Calculated properties

CsMgTlF4 in I4mm was studied in PBEsol, where its volume per atom equals 17.5 Å^3/atom.